DFT results

At the r2SCAN+U level, Cr2VO5 (P2_1/c, monoclinic) shows an average volume per atom of 9.7 Å³ per atom.